At the PET-OMat-S+D3(BJ) (machine-learned potential) level, SrAl2Se4 (I422) shows a shear modulus (Hill average) of 22.40 GPa, a Young's modulus (Hill average) of 55.25 GPa, an elastic constant C11 of 51.39 GPa, an elastic constant C12 of 22.21 GPa, an elastic constant C13 of 18.59 GPa and an elastic constant C33 of 99.21 GPa.